Simulation summary

| crystal | symmetry | theory | real part of the dielectric function at 633 nm | imaginary dielectric function ε2(633 nm) |
|---|---|---|---|---|
| Hf₂CrIr | Fm3̄m, No. 225 | r²SCAN | 8.0 | 22 |